Calculated properties

When a Zn-on-In substitution adjacent to an In vacancy in bixbyite indium oxide is calculated with DFT-HSE06 (remark: Zn_In–v_In(-4) may not be converged; shallow levels aren't counted), the lowest stable charge state is -4 e.